Computed values

Formula, Space group, Case, Method, Remark, Result
copper, Fm-3m, "randomly placed Re atoms on Cu sites, c = 2.9/100 per lattice site", r2SCAN on PBEsol geometries, -, approx. Cu share of PDOS(EF) 84 %; approx. Re share of PDOS(EF) 16 %
vanadium nitride, P-6m2, "dissolved Ir, Δμi ≤ 0 and vacancy E_f ≥ 0 as the only bounds on the rich limits, no limits from other compounds", PBEsol on r2SCAN geometries, not checked against measurements; this route is in doubt, "V-rich equilibrium activation enthalpy of interstitial diffusion, with its most stable site as the zero of energy 9.47 eV; N-rich equilibrium activation enthalpy of interstitial diffusion, with its most stable site as the zero of energy 12.22 eV"